Computed values

1. Hf3CrCo8 [R3m], neutral Hf vacancy (next to 12 Co, 3 Cr and 1 Hf), 36-atom cell: r2SCAN meta-GGA mean outward relaxation of the nearest neighbours around the defect -0.052 angstrom, maximum atomic displacement in the host lattice 0.410 angstrom
2. (110)-oriented Sc2RuNi surface [Fm-3m, cubic], 4.4 Å thick: HISS theoretical electronic band gap 0.00 eV
3. SrLa2Ag2Al7 [C2/m, monoclinic], neutral Al-site vacancy (6-fold site), 36-atom supercell: DFT (PBEsol) D(E) averaged from about 0.4 eV below to about 0.4 eV above EF 0.495 states/eV per atom
4. TaCo2Ni, slab model of the (100) surface, thickness ~9 Å, Ru replacing the outermost Co atoms: DFT (PBEsol) work function φ 4.76 eV
5. (001)-oriented HfPtPd2 surface [Cmcm, orthorhombic], 6.9 Å thick: HSE12s (remark: doubtful: it includes the strain energy of another functional's geometry) surface formation energy 1.65 J/m²
6. Mg3Pd3Ga2 [Cmcm], (110) surface, 7.7 Å film: r²SCAN-L work function φ 3.85 eV
7. SmCuO2 [R-3m], (11-20) surface, 3.6 Å film: N12 (remark: doubtful: so small a gap may close between the k-points) theoretical electronic band gap 0.04 eV
8. DyCu4In [F-43m, cubic], substitutional Cd impurity at the In site, 1 out of 4: HSE06 hybrid DFT D(E) averaged from about 0.4 eV below to about 0.4 eV above EF 0.242 states/eV per atom, spin polarization near the Fermi level -5.82 %, net spin magnetisation per cell 20.26 μ_B, maximum local spin moment 5.043 μ_B
9. Mn3FeZn2Al2 [Fmmm, orthorhombic]: r2SCAN meta-GGA magnetic moment per atom 1.42 μB/atom
10. SrRh2P2 [P3221], Fe substituting for Rh (site 2 of 2), 1 in 12: DFT (PBEsol) substitutional energy 0.67 eV
11. Cd3Hg2Te5 [Cm, monoclinic], neutral interstitial Cd, supercell size: 30 atoms, reference: pure elements: DFT (PBEsol) E_f 0.72 eV
12. (111)-oriented Sc6Si2C surface [Fm-3m, cubic], 10.0 Å thick: r2SCAN meta-GGA average nearest-neighbor distance ⟨dNN⟩ 2.372 angstrom, slab thickness between the outermost nuclei 7.744 angstrom, minimum distance between any two atoms 2.171 angstrom
13. LaRu2GeP [I4mm, tetragonal], neutral interstitial La, supercell size: 25 atoms, reference: pure elements: r²SCAN+SOC E_f 6.32 eV
14. Ba2Nb5O9 [P4/mmm, tetragonal], substitutional Na impurity at the Ba site, 1 out of 4: DFT (PBEsol) D(E) averaged from about 0.4 eV below to about 0.4 eV above EF 0.219 states/eV per atom
15. Al3B2As5 [R3m, rhombohedral], neutral B-site vacancy (site 2 of 2), supercell size: 70 atoms, reference: pure elements: PET-MAD-S 1.6 (machine-learned potential) (remark: doubtful: the cells may differ in a second way, such as a distortion that only some of them made, so their differences needn't come from the stated change) E_f 1.04 eV
16. Mg4Pt2Ag [R-3m, rhombohedral]: LDA+SOC theoretical electronic band gap 0.00 eV